DFT results

DFT-r2SCAN run on β-Mg2P2O7 (space group C2/m) finished: magnetization M = 0.00 μB/atom
r²SCAN+D4 run on YMoN2I2 (space group P21/m) finished: average volume per atom = 25.0 Å^3/atom
r²SCAN+U run on PdSO4 (space group C2/c) finished: average volume per atom = 14.2 Å^3/atom
DFT-r2SCAN run on Li8U3N8 (space group I-4m2) finished: calculated band gap Eg = 0.05 eV
an optimally tuned hybrid with spin-orbit coupling run on Hf2SnO6 (space group Cmmm) finished: calculated band gap Eg = 4.88 eV
DFT-r2SCAN run on Ba3Ti2O6 (space group I4/mmm) finished: ρ = 5.80 g/cm3, energy relative to competing phases = 48 meV atom⁻¹, crystal binding energy relative to isolated atoms = 6.05 eV atom⁻¹, density of states at the Fermi level = 0.29 per eV per atom
DFT-PBE run on DyPdGa2 (space group Cmcm) finished: K0 = 97 GPa
DFT-HSE06 run on Ca2PtH4 (space group I4/mmm) finished: calculated minimum direct band gap = 1.02 eV
r²SCAN+rVV10 run on ordered HoOBr0.6Cl0.4 (space group C2/m) (remark: 4f moments left out) finished: magnetization M = 0.00 μB/atom
DFT-r2SCAN run on Lu7Ni2Te2 (space group Imm2) finished: magnetization M = 0.05 μB/atom
r²SCAN+U run on Cs5Co2O7 (space group P21) finished: E_f = -1.32 eV atom⁻¹
r²SCAN+U run on Na2Ni2F9 (space group R3) (remark: the magnetic order is undecided) finished: magnetization M = 0.23 μB/atom